Ca3PdGa3Ge2 (P-62m), +3% biaxial strain in the (0001) plane; WC; density of electronic states g(E) within roughly 0.2 eV on either side of the Fermi level: 0.315 states/eV per atom
monoclinic ordered Hg0.5Zn0.5S0.5Se0.5 (Cm, monoclinic); hybrid DFT (HSE06); computed lowest direct bandgap: 1.151 eV